First-principles data

We ran PET-OMat-S (machine-learned potential) on Ge$_{6}$SSe$_{2}$Te$_{3}$ [C2/m, #12] and found that its incompressibility is 51 GPa.
As measured, KTaO3 (cubic perovskite, Pm-3m) has a bulk modulus of 235 GPa (adiabatic). When KTaO$_{3}$ [Cmmm, #65] is calculated with r²SCAN, the incompressibility is 149 GPa.